Crystal & Space group & Method & Result \\
\hline
CaRh$_{4}$Sn$_{6}$ & I$\bar{4}$2m, no. 121 & DFT-r2SCAN & states at the Fermi level per eV per atom of its element (Ca 3d) 0.12; states at the Fermi level per eV per atom of its element (Rh 4d) 0.32; states at the Fermi level per eV per atom of its element (Sn 5s) 0.025; states at the Fermi level per eV per atom of its element (Sn 5p) 0.19 \\
Ta$_{3}$Nb$_{4}$Mn & P4/mmm, no. 123 & DFT-r2SCAN & states at the Fermi level per eV per atom of its element (Ta 5d) 0.95; states at the Fermi level per eV per atom of its element (Nb 4d) 1.03; states at the Fermi level per eV per atom of its element (Mn 3d) 1.02 \\
Sc$_{2}$PdPtGa$_{4}$ & Amm2, no. 38 & DFT-r2SCAN & states at the Fermi level per eV per atom of its element (Sc 3d) 0.71; states at the Fermi level per eV per atom of its element (Pd 4d) 0.15; states at the Fermi level per eV per atom of its element (Pt 5d) 0.18; states at the Fermi level per eV per atom of its element (Ga 4s) 0.023; states at the Fermi level per eV per atom of its element (Ga 4p) 0.24 \\
SrCa$_{2}$Ag$_{3}$ & P4/mmm, no. 123 & DFT-r2SCAN & states at the Fermi level per eV per atom of its element (Sr 4d) 1.10; states at the Fermi level per eV per atom of its element (Ca 3d) 0.84; states at the Fermi level per eV per atom of its element (Ag 4d) 0.031 \\
BaCaZn$_{2}$Si$_{2}$ & P$\bar{3}$m1, no. 164 & DFT-r2SCAN & states at the Fermi level per eV per atom of its element (Ba 5d) 0.53; states at the Fermi level per eV per atom of its element (Ca 3d) 0.12; states at the Fermi level per eV per atom of its element (Zn 3d) 0.006; states at the Fermi level per eV per atom of its element (Si 3p) 0.15 \\
Np$_{3}$Se$_{4}$ & I$\bar{4}$3d, no. 220 & DFT-r2SCAN & states at the Fermi level per eV per atom of its element (Np 6d) 0.35; states at the Fermi level per eV per atom of its element (Np 5f) 0.61; states at the Fermi level per eV per atom of its element (Se 4p) 0.040 \\
La$_{8}$Ag$_{2}$In & C2/m, no. 12 & DFT-r2SCAN & states at the Fermi level per eV per atom of its element (La 5d) 1.11; states at the Fermi level per eV per atom of its element (La 4f) 0.12; states at the Fermi level per eV per atom of its element (Ag 4d) 0.077; states at the Fermi level per eV per atom of its element (In 5s) 0.050; states at the Fermi level per eV per atom of its element (In 5p) 0.52 \\
AuAs$_{2}$ & Pnnm, no. 58 & DFT-r2SCAN & states at the Fermi level per eV per atom of its element (Au 5d) 0.22; states at the Fermi level per eV per atom of its element (As 4s) 0.066; states at the Fermi level per eV per atom of its element (As 4p) 0.42 \\
Bi$_{5}$Se$_{8}$ & F$\bar{4}$3m, no. 216 & r2SCAN+rVV10 & states at the Fermi level per eV per atom of its element (Bi 6s) 0.23; states at the Fermi level per eV per atom of its element (Bi 6p) 0.043; states at the Fermi level per eV per atom of its element (Se 4p) 0.78 \\
Cu$_{3}$Ag & P$\bar{1}$, no. 2 & DFT-r2SCAN & states at the Fermi level per eV per atom of its element (Cu 3d) 0.090; states at the Fermi level per eV per atom of its element (Ag 4d) 0.050 \\
TmRh4B4 & Ccce & DFT-r2SCAN & states at the Fermi level per eV per atom of its element (Tm 5d) 0.41; states at the Fermi level per eV per atom of its element (Rh 4d) 0.51; states at the Fermi level per eV per atom of its element (B 2p) 0.23 \\
Y$_{2}$ZrSb$_{3}$ & I4/mmm, no. 139 & r2SCAN+rVV10 & states at the Fermi level per eV per atom of its element (Y 4d) 0.31; states at the Fermi level per eV per atom of its element (Zr 4d) 0.94; states at the Fermi level per eV per atom of its element (Sb 5s) 0.005; states at the Fermi level per eV per atom of its element (Sb 5p) 0.11 \\
Sr$_{2}$Zn$_{3}$AlSi$_{4}$ & P$\bar{4}$m2, no. 115 & DFT-r2SCAN & states at the Fermi level per eV per atom of its element (Sr 4d) 0.14; states at the Fermi level per eV per atom of its element (Zn 3d) 0.009; states at the Fermi level per eV per atom of its element (Al 3p) 0.11; states at the Fermi level per eV per atom of its element (Si 3p) 0.16 \\
Ba$_{6}$AsSe$_{2}$Cl$_{3}$ & C2/m, no. 12 & r2SCAN+rVV10 & states at the Fermi level per eV per atom of its element (Ba 5d) 0.58; states at the Fermi level per eV per atom of its element (As 4s) 0.001; states at the Fermi level per eV per atom of its element (As 4p) 0.045; states at the Fermi level per eV per atom of its element (Se 4p) 0.028; states at the Fermi level per eV per atom of its element (Cl 3p) 0.023 \\
HoTe3 & Cmcm & r2SCAN+rVV10 & states at the Fermi level per eV per atom of its element (Ho 5d) 0.037; states at the Fermi level per eV per atom of its element (Te 5s) 0.017; states at the Fermi level per eV per atom of its element (Te 5p) 0.23 \\
PrCoGe$_{2}$ & Cmcm, no. 63 & DFT-r2SCAN & states at the Fermi level per eV per atom of its element (Pr 5d) 0.37; states at the Fermi level per eV per atom of its element (Co 3d) 0.65; states at the Fermi level per eV per atom of its element (Ge 4s) 0.027; states at the Fermi level per eV per atom of its element (Ge 4p) 0.18 \\